First-principles data

r2SCAN predicts that V<sub>2</sub>Ru (P-3m1, #164) has a density of states within about 0.2 eV of the Fermi energy of 0.510 states/eV per atom.
HSE12s predicts that SrCuAlSi<sub>2</sub> (I-4m2, #119) has a density of states within about 0.2 eV of the Fermi energy of 0.153 states/eV per atom.
PBEsol gives SrCa<sub>2</sub>Tl<sub>2</sub>As<sub>4</sub> (C2/m, #12) a density of states within about 0.2 eV of the Fermi energy of 0.080 states/eV per atom.
optB88-vdW predicts that TaRhNiCu (I-4m2, #119) has a density of states within about 0.2 eV of the Fermi energy of 0.470 states/eV per atom and a mean Fermi speed of 4.567 10⁵ m/s.
BEEF-vdW gives YPt<sub>3</sub>B (P4mm, #99) a density of states within about 0.2 eV of the Fermi energy of 0.172 states/eV per atom.
HSE06 gives Hf2CdC (R3m) a density of states within about 0.2 eV of the Fermi energy of 0.394 states/eV per atom and a mean Fermi speed of 4.912 10⁵ m/s.
r2SCAN+SOC gives CuAl<sub>4</sub> (R-3m, #166) a density of states within about 0.2 eV of the Fermi energy of 0.356 states/eV per atom.
HSE12+SOC predicts that IrCuAl<sub>2</sub> (Cmme, #67) has a density of states within about 0.2 eV of the Fermi energy of 0.046 states/eV per atom.